Calculated properties

GaAl4P2As3 (100) surface (space group I-4m2, #119), film thickness 5.9 Å | r2SCAN+rVV10 | EA 5.05 eV
CaO2 (calcium peroxide) (space group Pa-3, #205) | DFT (LDA) (remark: doubtful: it includes the strain energy of another functional's geometry) | enthalpy of formation -2.25 eV atom⁻¹ [measured: CaO2 (tetragonal, I4/mmm): formation enthalpy -659 kJ/mol]
ScZrIn (space group I4mm, #107) | DFT-HSE06 | density of states N(E) averaged over approximately E_F ± 0.2 eV 0.513 states/eV per atom | average Fermi velocity 4.489 10⁵ m/s
NaHgSe (010) surface (space group C2/m, #12), film thickness 5.4 Å | DFT-HSE06 | specific surface energy 0.19 J/m2
ScAu8Ga2 (space group C2/m), (001) surface, 19.4 Å film | DFT-HSE06 | theoretical E_g 0.00 eV
K2VCl3F (010) surface (space group Immm, #71), film thickness 9.8 Å | DFT-r2SCAN (remark: not the ground state) | specific surface energy 0.31 J/m2
MnNiS4 (space group C2/m, #12) | rev-vdW-DF2 | total magnetic moment per atom 0.40 μB per atom
Al4GeSiO10 (space group Amm2, #38) | DFT-r2SCAN | lattice parameter along the a axis 9.267 angstrom | unit-cell parameter b 3.553 angstrom | unit-cell parameter c 9.257 angstrom
Au5AgSb (space group P4/mmm) | DFT (LDA) | density of states N(E) averaged over approximately E_F ± 0.4 eV 0.392 states/eV per atom
V2Se3SH2 (space group Pm) | HSE06+D3(BJ) | E_onset (α = 10 μm⁻¹) 2.450 eV | reflectance R at λ = 589 nm 39.54 % | n(589 nm) 4.388 | extinction coefficient at 589 nm 0.014 | n(193 nm) 1.170 | extinction coefficient at 193 nm 2.519
Ga3AlAs2Sb2 (space group Cm), (010) surface, 6.3 Å film | DFT-r2SCAN | EA 4.73 eV
ZrSeTe (space group P21/m, #11), bromine on the tellurium site, Br doping level: 12.5% | DFT (LDA) | theoretical E_gap (HOMO-LUMO) 0.000 eV